DFT results

With PET-OMat-S (machine-learned potential), we obtain for Pt5Ga (space group P-62m, no. 189) a formation energy from the elements of -0.20 eV per atom. With HSE, we obtain for MoSnSSe3 (space group P3m1) (at 1.5 GPa) a computed Eg of 0.00 eV. Calculations on TaMoW8 (space group P-1) with GGA-PBEsol yield a volume of 15.8 Å³/atom. With GGA-PBEsol, we obtain for Na2CdSnO4 (space group I-4, no. 82) (remark: without LO-TO splitting) a highest optical phonon frequency at Γ of 638 cm⁻¹. Calculations on Pb4CGe3 (space group P-4m2, no. 115) with HSE12 yield a lowest zone-centre optic mode frequency (negative when imaginary) of 31.07 cm⁻¹. With PET-OMat-S (machine-learned potential), we obtain for BaHfBi2 (space group R-3m, no. 166) (+2% biaxial strain in the (0001) plane, other dimensions held) a lowest zone-centre optic mode frequency (negative when imaginary) of 64.58 cm⁻¹. Calculations on YNi2GeP (space group I4mm, no. 107) with r²SCAN (remark: without LO-TO splitting) yield a highest optical phonon frequency at Γ of 329 cm⁻¹. With HSE, we obtain for KTlPdCl3Br (space group Pm, no. 6) a mean bond length at the Tl site for 8-fold coordination of 3.388 Å and a mean bond length at the K site for 8-fold coordination of 3.335 Å.